1. Ba2CrSnO6 (I4/mmm): r2SCAN+U dE_g/dP 1.8 meV/GPa, theoretical slope of Eg versus the natural logarithm of volume -0.29 eV, theoretical derivative of the smallest direct gap with respect to ln V -0.29 eV, volume scaling exponent of the magnetic moment 0.51, incompressibility K 164 GPa
2. Ba(AsF6)2 (P1): r2SCAN+rVV10 dE_g/dP -13.0 meV/GPa, theoretical slope of Eg versus the natural logarithm of volume 0.25 eV, theoretical derivative of the smallest direct gap with respect to ln V -0.10 eV, incompressibility K 19.3 GPa
3. NiSnO3 (R3c): r2SCAN+U dE_g/dP 20.9 meV/GPa, theoretical slope of Eg versus the natural logarithm of volume -4.05 eV, theoretical derivative of the smallest direct gap with respect to ln V -4.28 eV, volume scaling exponent of the magnetic moment 0.08, incompressibility K 194 GPa
4. GeF2 (P2_12_12_1): r2SCAN+rVV10 dE_g/dP -19.0 meV/GPa, theoretical slope of Eg versus the natural logarithm of volume 0.35 eV, theoretical derivative of the smallest direct gap with respect to ln V 0.48 eV, incompressibility K 18.1 GPa